With HSE06-D3(BJ)//r2SCAN+rVV10, we obtain for the reaction O-H* + MoCp2H2 → O-MoH(C5H5)2* + H2 (MoCp2H2 = bis(cyclopentadienyl)dihydridomolybdenum) at a full inhibitor layer of bis(dimethylamino)dimethylsilane (bound by SiMe2(NMe2)2 + H* → SiC4H12N* + C2H7N; 2.1 per nm²), less one molecule per cell, on amorphous SiO<sub>2</sub> with 4.1 OH per 100 Å² of surface (A = 1.45 nm² per cell) (remark: not checked against measurements; a spectator ligand has slipped on or left its metal; includes a rearrangement of the surface; one patch of a glass that a learned potential made; the reference layer relaxed to a lower form; the slab has a lower form) an apparent activation energy relative to the separated reactants of 1.90 eV, an activation energy E<sub>a</sub> referenced to the adsorbed state of 2.78 eV and an inhibitor-induced shift in transition-state energy (inhibited minus uninhibited surface, each at its best site) of 1.65 eV.